Simulation summary

ScTiCu4ZnAl (space group P4/mmm) by DFT-r2SCAN → electron-phonon resistivity at 300 K 18.8 μΩ-cm
WIr2In (space group P4/mmm) by DFT-PBEsol → electron-phonon resistivity at 300 K 10.4 μΩ-cm
Pt2Mo-type Ni₂V (space group Immm) by DFT-PBEsol → electron-phonon resistivity at 300 K 13.7 μΩ-cm
YLaSiSe (space group R3m), on the lattice of LaYGeSe by DFT-r2SCAN (remark: doubtful) → electron-phonon resistivity at 300 K 63.0 μΩ-cm